Computed values

C15H11NO (P-1) / r²SCAN+rVV10 shifted to the HSE06 gap / lowest photon energy with direct absorption coefficient α_dir ≥ 1 μm⁻¹ 3.53 eV / theoretical offset of the absorption onset above the band gap 0.20 eV / lowest photon energy with direct absorption coefficient α_dir ≥ 10 μm⁻¹ 3.55 eV / optical absorption coefficient for vertical transitions at a wavelength of 589 nm 0.00 per μm / ideal PCE at 0.5 μm absorber thickness (direct transitions only) 1.1 %
Y3FeIn2Al3 (P-62m) / r2SCAN meta-GGA / ⟨V_Bader⟩(Y) 16.9 Å3 / ⟨V_Bader⟩(Fe) 23.8 Å3 / ⟨V_Bader⟩(In) 32.8 Å3 / ⟨V_Bader⟩(Al) 18.6 Å3
CaSnP4O12 (C2/c) / HSE06 hybrid DFT / theoretical bandgap energy 5.43 eV
Sr2AuGaN (P21/m) / r2SCAN meta-GGA / intraband plasma frequency 2.80 eV / v_F,rms 3.42 ×10⁵ m/s / product of electrical resistivity ρ and carrier mean free path λ 24.3 ×10⁻¹⁶ Ω m² / lowest free-carrier plasma energy 1.73 eV / maximum plasma energy ħω_p 4.02 eV / product of resistivity and electron mean free path along the most favourable axis 14.2 ×10⁻¹⁶ Ω m²
TaVSe4 (C2/m) / r²SCAN+rVV10 / mean Bader charge on tantalum atoms 1.84 e / mean Bader charge on vanadium atoms 1.37 e / mean Bader charge on selenium atoms -0.80 e
Bi2N2Se3 (P-1) / r²SCAN+rVV10 / N–N nearest-neighbor distance 1.09 Å / minimum Bi–Se interatomic distance 2.70 Å
La2Ni3PtGa4 (P-4m2) / r2SCAN meta-GGA / magnetic moment 0.00 μ_B/atom
La2PtAs2 (P63/mmc) / r²SCAN+rVV10 / atomic volume 25.1 Å3/atom
C14H16N2S2 (P21/c) / r²SCAN+rVV10 / atomic volume 9.4 Å3/atom
FeRh2Ir (I4/mmm) / r2SCAN meta-GGA / magnetic moment 0.00 μ_B/atom
CuHgSeBr (Pmma) / r²SCAN+rVV10 / mean Bader charge on copper atoms 0.48 e / mean Bader charge on mercury atoms 0.46 e / mean Bader charge on selenium atoms -0.38 e / mean Bader charge on bromine atoms -0.56 e
Hf2Zr4Sn3C3 (C2/c) / r2SCAN meta-GGA / Hf 5d PDOS at E_F (states/eV/Hf atom) 0.48 / Zr 4d PDOS at E_F (states/eV/Zr atom) 0.58 / Sn 5s PDOS at E_F (states/eV/Sn atom) 0.023 / Sn 5p PDOS at E_F (states/eV/Sn atom) 0.22 / C 2p PDOS at E_F (states/eV/C atom) 0.057
Tl2Mg3Cl8 (C2/m) / r²SCAN shifted to the HSE06 gap+SOC / real part of the refractive index for E ∥ b at 589 nm 1.80 / refractive index at 589 nm for light polarized along c 1.81 / index of refraction for 589 nm light polarized perpendicular to the bc-plane 1.87
EuPdSb (Pnma) / r2SCAN meta-GGA / mean energy of the filled antimony 5s states measured from the Fermi level -9.63 eV / 5p-projected electron count per Sb site in the occupied bands 3.5 / mean energy of the filled antimony 5p states measured from the Fermi level -2.79 eV
C14H14BrNO5 (P21) / r²SCAN+rVV10 / absolute value of the nuclear quadrupole coupling constant of bromine 538 MHz / highest Br NQR frequency 269 MHz
SrCaFeNbO6 (F-43m) / HSE06 hybrid DFT / theoretical lowest direct bandgap 3.58 eV
Rh3Sb (Pm-3m) / r2SCAN meta-GGA / small-sphere absorption in water over the 400–700 nm range 7.4 μm²/μm³ / small-sphere absorption in water over the 700–1350 nm range 2.0 μm²/μm³
CaSnF6 (P312) / r²SCAN shifted to the HSE06 gap / refractive index at 589 nm (E ⊥ c) 1.42 / refractive index at 589 nm for light polarized along c 1.43
V3Fe4Zn (R-3m) / r2SCAN meta-GGA / real part of the dielectric constant at a wavelength of 633 nm 3.6 / imaginary part of the dielectric function at 633 nm 19
Ca3Ag3Al (C2/m) / r2SCAN meta-GGA / electronic density of states at the Fermi level N(E_F) 0.59 per eV per atom
Cu4OF5 (Pmn21) / r2SCAN meta-GGA / O local moment 0.32 μ_B
PbGa2UCl8 (P2/m) / r²SCAN+rVV10 / ⟨V_Bader⟩(Pb) 24.8 Å3 / ⟨V_Bader⟩(Ga) 24.4 Å3 / ⟨V_Bader⟩(U) 19.2 Å3 / ⟨V_Bader⟩(Cl) 32.8 Å3
La5Cu2Au3Al15 (I4mm) / r2SCAN meta-GGA / atomic volume 20.4 Å3/atom
Rh2MnGa (P4/mmm) / r2SCAN meta-GGA / ⟨V_Bader⟩(Rh) 16.8 Å3 / ⟨V_Bader⟩(Mn) 10.0 Å3 / ⟨V_Bader⟩(Ga) 11.3 Å3
Mn2Fe3Nb(PO4)6 (R3) / r²SCAN+U / principal component of the electric field gradient at the niobium site -1.10 ×10²¹ V/m² / electric field gradient asymmetry η at the niobium nucleus 0.00 / absolute value of the nuclear quadrupole coupling constant of niobium 8.54 MHz / highest Nb NQR frequency 1.42 MHz
Sc6Ga2ON (Fm-3m) / r2SCAN meta-GGA / principal component of the electric field gradient at the scandium site -5.54 ×10²¹ V/m² / electric field gradient asymmetry η at the scandium nucleus 0.00 / absolute value of the nuclear quadrupole coupling constant of scandium 29.5 MHz / highest Sc NQR frequency 6.32 MHz / principal component of the electric field gradient at the gallium site 0.00 ×10²¹ V/m² / principal component of the electric field gradient at the oxygen site 0.00 ×10²¹ V/m²
Co2NiGa4 (I4/mmm) / r2SCAN meta-GGA / mean Bader charge on cobalt atoms -0.34 e / mean Bader charge on nickel atoms -0.40 e / mean Bader charge on gallium atoms 0.27 e
CaAg2Au8 (C2/m) / r2SCAN meta-GGA / Ca 3d PDOS at E_F (states/eV/Ca atom) 0.30 / Ag 4d PDOS at E_F (states/eV/Ag atom) 0.042 / Au 5d PDOS at E_F (states/eV/Au atom) 0.063
Cu3Zn2 (R-3m) / r2SCAN meta-GGA / unscreened free-electron (Drude) plasma energy 8.83 eV / minimum unscreened ħω_p over polarizations 8.72 eV / energy of the lowest plasmon mode 11.50 eV / Q_LSP (−ε′/ε″) at 633 nm 2.1 / solar absorptance of an opaque sample 20 % / visible light transmission (VLT) through a 10 nm film 36 %
IrH2Br6 (C2/c) / r²SCAN+rVV10 / energy separation to the next valence band of the same spin 0.13 eV
C15H17ClN2 (P-1) / r²SCAN+rVV10 / atomic volume 8.9 Å3/atom
Li2Co3F8 (C2/m) / r²SCAN+U / hole effective mass along [010] 6.8 mₑ / hole effective mass along [001] 14 mₑ